DFT results

[TASK] V_O–2F complex near the interface of a-HfO2 on a-InGaZnO4, in the amorphous HfO2, 5.7 Å away from interface 1 (remark: one site in one model; the glass itself may hold the carrier; includes a wider rearrangement of the stack; involves a charge at which the stack's own anions bond to each other; the same calculation in HSE06 missed its lab check): thermodynamic charge-state transition energy (+2/0) measured from the valence band top of amorphous InGaZnO4 = 0.31 eV
[HISS] near-interface N_O in an a-Al2O3/a-InGaZnO4 stack, distance to interface 2 = 0.4 Å, in a-Al2O3, nearest neighbors 2 × Al, 2 × In (remark: one site in one model; a metastable level in HSE06; includes a wider rearrangement of the stack; not converged with the cell's size; an unsure charge correction; the same calculation in HSE06 missed its lab check): thermodynamic charge-state transition energy (+4/+3) measured from the valence band top of amorphous InGaZnO4 = 2.78 eV